TaVAl [Amm2] / r2SCAN / DOS(EF) (with SOC) 0.64 per eV per atom / E_coh (SOC) 5.51 eV atom⁻¹
Y3Ir2Pd [P4/mmm] / r2SCAN / DOS(EF) (with SOC) 0.42 per eV per atom
CuIr₅Ti₆ [Immm] / r2SCAN / DOS(EF) (with SOC) 0.90 per eV per atom / E_coh (SOC) 6.11 eV atom⁻¹
AlNi₇Sb₂As₂ [I4/mmm] / r2SCAN / DOS(EF) (with SOC) 0.33 per eV per atom
hP12-tungsten diboride [P6₃/mmc] / r2SCAN / DOS(EF) (with SOC) 0.25 per eV per atom / E_coh (SOC) 6.97 eV atom⁻¹
Sr3Zn4Sn4 [Immm] / r2SCAN / DOS(EF) (with SOC) 0.26 per eV per atom
Ga₄Au₄Rb [I4/m] / r2SCAN / DOS(EF) (with SOC) 0.17 per eV per atom
InPtPdY [P6̄m2] / r2SCAN / DOS(EF) (with SOC) 0.59 per eV per atom
BaIr4B4 [P42/n] / r2SCAN / DOS(EF) (with SOC) 0.45 per eV per atom
Mg2In5Bi [Pbam] / r2SCAN / DOS(EF) (with SOC) 0.44 per eV per atom
PtCoTiMg [F4̄3m] / r2SCAN / DOS(EF) (with SOC) 0.35 per eV per atom / E_coh (SOC) 4.65 eV atom⁻¹
AuPd₃Ba₆ [P2₁/m] / r2SCAN / DOS(EF) (with SOC) 0.64 per eV per atom
WCoP [P21/m] / r2SCAN / DOS(EF) (with SOC) 0.40 per eV per atom / E_coh (SOC) 5.54 eV atom⁻¹
Tl-2201 (Tl₂Ba₂CuO₆) [Cmce] / r2SCAN / DOS(EF) (with SOC) 0.08 per eV per atom
NiPt2O6 [P-31m] / r2SCAN+U / DOS(EF) (with SOC) 0.40 per eV per atom
Ga₆Au₂Pd [Immm] / r2SCAN / DOS(EF) (with SOC) 0.36 per eV per atom
Co₂TaY [P4/mmm] / r2SCAN / DOS(EF) (with SOC) 0.45 per eV per atom / E_coh (SOC) 5.35 eV atom⁻¹
YAuSi2 [Cmcm] / r2SCAN / DOS(EF) (with SOC) 0.25 per eV per atom
Pt₂PdTa [Pmmn] / r2SCAN / DOS(EF) (with SOC) 0.42 per eV per atom
Hg₃Li₅ [Cmmm] / r2SCAN / DOS(EF) (with SOC) 0.34 per eV per atom
Nb5Pd4Pt [P4/mmm] / r2SCAN / DOS(EF) (with SOC) 0.72 per eV per atom
HfZr6Ti2 [P6/mmm] / r2SCAN / DOS(EF) (with SOC) 0.89 per eV per atom / E_coh (SOC) 5.39 eV atom⁻¹
Sn₆Ag₆La [Immm] / r2SCAN / DOS(EF) (with SOC) 0.33 per eV per atom
Au₂PtNi [R3m] / r2SCAN / DOS(EF) (with SOC) 0.47 per eV per atom